DFT results

We ran transition-state theory on optB88-vdW//r²SCAN+rVV10 on MoCl5 adsorbed on a full inhibitor layer of aniline (bound by aniline + OH* → C6H6N* + H2O; 3.9 per nm²) on a-Ta2O5 slab with 4.7 surface OH per nm² (A = 1.27 nm² per cell) (remark: not checked against measurements; its electronic state is in doubt; one patch of a glass that a learned potential made; the adsorbed precursor is ionized, so this holds only at about one per cell; the slab has a lower form; with estimated vibrations) and found that its Arrhenius desorption activation energy of the intact molecule at 400 °C is 0.82 eV, its 250 °C rate constant for desorption as the intact molecule, as log10(k/s⁻¹) is 8.4, its 400 °C rate constant for desorption as the intact molecule, as log10(k/s⁻¹) is 10.2 and its 550 °C rate constant for desorption as the intact molecule, as log10(k/s⁻¹) is 11.3.
When the reaction SiClOCH3* → SiOCH3* + Cl* on Si-terminated NbSi2(10-12) is calculated with r²SCAN+rVV10//rev-vdW-DF2 (remark: the same calculation in rev-vdW-DF2 missed its lab check), the activation energy from the adsorbed reactant is 0.52 eV.
When an O atom (bonded to 1 In and 2 Ga at 1.86 to 2.09 Å) in amorphous mixed oxide of indium, gallium and zinc in the atomic proportions 2:2:1 (non-defective cell, melt-quench realization 3) is calculated with r²SCAN (remark: such values missed their lab check; a learned potential made the glass), the C_Q(¹⁷O) is 2.91 MHz and the asymmetry parameter η of the electric field gradient tensor is 0.63.
We ran r²SCAN-D4//PBE0-D3(BJ) on the gas-phase reaction RhCp(CO)(N2) → RhCp(CO) + N2 (remark: not checked against measurements; the program warned about an electronic state; a ground state's spin is unsure) and found that its DH_298 (bond dissociation enthalpy) is 128.1 kJ mol⁻¹.
When tetragonal WSi2(112) slab with Si termination and a NH2 adsorbate layer (in-plane cell area 1.24 nm²) is calculated with RPBE//rev-vdW-DF2 (remark: not checked against measurements; the surface itself rearranges), the E_form per adsorbate (mean, 4.8 nm⁻², reference states NH3(g), H2(g)) is -0.57 eV, the E_form per adsorbate (mean, 6.4 nm⁻², reference states NH3(g), H2(g)) is -0.50 eV, the E_form per adsorbate (mean, 7.2 nm⁻², reference states NH3(g), H2(g)) is -0.43 eV, the E_form per adsorbate (mean, 9.6 nm⁻², reference states NH3(g), H2(g)) is -0.27 eV, the E_form per adsorbate (mean, 11.3 nm⁻², reference states NH3(g), H2(g)) is -0.16 eV and the E_form per adsorbate (mean, 12.9 nm⁻², reference states NH3(g), H2(g)) is -0.02 eV.
When O_i in a-In-Ga-Zn-O (In:Ga:Zn = 2:1:1) (site forming a peroxide O–O dimer in charge state 0, first O bound to In (2.12 Å) and In (2.22 Å), second to Zn (2.01 Å) and In (2.16 Å)) is calculated with HSE (remark: a learned potential made the glass; not checked against measurements, and a related check on crystals missed; the RPA puts such levels lower in energy; one site in one model), the (0/2−) defect level below the bottom of the conduction band is 0.33 eV.
We ran HSE06 ΔSCF on r²SCAN geometries on an O atom (neighbours Zn at 1.94 Å (which has 4 O), In at 2.03 Å (5 O), In at 2.08 Å (3 O); 3.32 Å from the defect) at interstitial H (charge -1; as H on metal; nearest metals In at 1.7 Å, Zn at 2.8 Å, Ga at 3.6 Å and Ga at 3.8 Å) in a-InGaZnO4 at a low density of 4.75 g/cm³ (remark: not checked against measurements; a learned potential made the glass; usually not the lowest form at this charge; without the cell's charged background, about 0.2 eV higher per unit of positive charge) and found that its O 1s XPS binding energy shift vs. the mean over O atoms in the defect-free film is -0.62 eV.
We ran DD-r²SCAN on a silicon vacancy in diamond cubic silicon (Fd-3m, No. 227) (net magnetization 0 μB (q = +2), 1 μB (q = +1)) (remark: may be wrong, to judge by measurements; such values missed their lab check) and found that its vertical luminescence energy for conduction-band electron capture, initial defect charge +2 is 1.04 eV and its vertical optical transition energy for hole ionization at q = +2 is 0.11 eV.
We ran r²SCAN+rVV10//rev-vdW-DF2 on PH adsorbed on Al/Ir-terminated IrAl(110) (remark: the same calculation in rev-vdW-DF2 missed its lab check) and found that its ΔE_form (ref. PH3(g) and H2(g)) is -1.60 eV.
We ran r²SCAN+rVV10 on a top La atom (originally bonded to 9 F) carrying 1 en (en = ethylenediamine) on (0001) surface of LaF3 (surface area of 1.33 nm² per cell) and found that its Bader atomic charge of La is 2.37 e, its sum of the Bader charges of the ligands is 0.13 e, its Δz of the La atom (positive outward) is 0.05 angstrom, its shortest La–surface bond length is 2.42 angstrom and its number of remaining La–surface bonds is 9.
We ran HSE06-D3//r²SCAN+rVV10 on atomic Cl adsorbed on β-Si3N4(0001) with 6.0 Cl and 6.0 NH per nm² (adsorbate surface density 0.67 × 10¹⁸ m⁻²) (remark: not checked against measurements) and found that its electronic adsorption energy ΔE_ads, exothermic negative is -0.27 eV and its adsorption energy E_ads, with ½ E(Cl2) as the adsorbate reference is 1.04 eV.
When an interstitial hydrogen atom complexed with a germanium substitutional on silicon in low quartz (silica) (charge 0, spin 1/2, about C1 symmetry, nucleus: Si with 4 O at 1.60 to 1.61 Å, 3.21 Å from the atom with the most spin) is calculated with DD-PBE0 on HSE06 geometries (remark: this charge is never the stable one), the ∫(ρ↑ − ρ↓) dV over the atom's Voronoi cell is 0.006 electrons.